r2SCAN+rVV10 predicts that InGaThBr6 (space group P-31c) has a Th 6d orbital occupancy per atom of 2.1, a Th 5f orbital occupancy per atom of 0.6, a Th 5f-band center vs. VBM (occupied states) of -2.13 eV, a Br 4p orbital occupancy per atom of 5.3 and a Br 4p-band center vs. VBM (occupied states) of -2.61 eV.

r2SCAN meta-GGA gives A15 V3Co a V 3d orbital occupancy per atom of 4.0, a centre of gravity of the occupied V 3d states with respect to the Fermi energy of -1.96 eV, a Co 3d orbital occupancy per atom of 7.8 and a centre of gravity of the occupied Co 3d states with respect to the Fermi energy of -2.35 eV.

r2SCAN+rVV10 gives BaSiS3 (space group C2/c) a me* (18° from a*) of 0.78 m_0, an effective electron mass at 18° to the c direction of 1.8 m_0 and an electron mass parallel to the b-axis of 4.3 m_0.

r2SCAN meta-GGA predicts that rhodarsenide (Rh2As) has an ε′(633 nm) of 5.2 and an imaginary part of the dielectric constant at a wavelength of 633 nm of 23.

r2SCAN+rVV10 predicts that Ca3YSe4 (space group Cmmm) has an incompressibility of 61 GPa.

r2SCAN meta-GGA gives Tl3PO4 (space group P6_3) a B/G ratio of 1.28, a longitudinal wave velocity of 1.98 km s⁻¹, a transverse sound velocity of 1.22 km s⁻¹, a mean sound velocity vm of 1.35 km s⁻¹, a Debye temperature of 148 K and a minimum lattice thermal conductivity of 0.33 W/m·K.

r2SCAN+rVV10 gives C20H18N4O12S2 (space group P-1) a conduction-band effective mass of 4.40 m_0.

r2SCAN+rVV10 predicts that HgIn2IBr (space group C2/m) has a Bader volume averaged over Hg sites of 32.4 Å3, a Bader volume averaged over In sites of 27.9 Å3, a Bader volume averaged over I sites of 47.1 Å3 and a Bader volume averaged over Br sites of 37.9 Å3.

r2SCAN+U+rVV10 predicts that Rb2CaNiCl6 (space group R-3m) has an average Bader charge of Rb of 0.89 e, an average Bader charge of Ca of 1.56 e, an average Bader charge of Ni of 1.18 e and an average Bader charge of Cl of -0.75 e.

r2SCAN+rVV10 gives Zr3Te4 (space group P6_3/m) an ε′(633 nm) of 5.2 and an imaginary part of the dielectric constant at a wavelength of 633 nm of 9.6.

r2SCAN meta-GGA gives Ba3Pd4Zn4 (space group I-43m) an unscreened intraband plasma energy of 3.26 eV, a lowest-energy plasmon of 9.08 eV, a solar energy absorption of an opaque layer of 43 %, a light transmittance τv of a 10 nm layer of 37 % and a mean interband ε″ (800–2500 nm) of 31.

HSE06 hybrid DFT gives Rb2BO2(OH) (space group Pnma) a theoretical band-gap energy of 4.91 eV.

r2SCAN+rVV10 shifted to the HSE06 gap gives RbCaLaCl6 (space group P-31c) a n⊥c (λ = 589 nm) of 1.63 and a refractive index at 589 nm for light polarized along c of 1.61.

r2SCAN meta-GGA predicts that TaZn2In (space group P4/mmm) has an unscreened intraband plasma energy of 5.03 eV, a lowest bare plasma energy over all polarisations of 4.96 eV, a lowest-energy plasmon of 14.67 eV, a solar energy absorption of an opaque layer of 50 %, a light transmittance τv of a 10 nm layer of 20 % and a width of the hyperbolic frequency range of 0.00 eV.

r2SCAN meta-GGA gives Zn4Ga (space group C2/m) an average Bader charge of Zn of 0.02 e and an average Bader charge of Ga of -0.09 e.

r2SCAN meta-GGA predicts that SrRh2IrGa4 (space group R-3m) has a position of the reflectivity dip of 440 nm and a R at the reflectance dip of 38 %.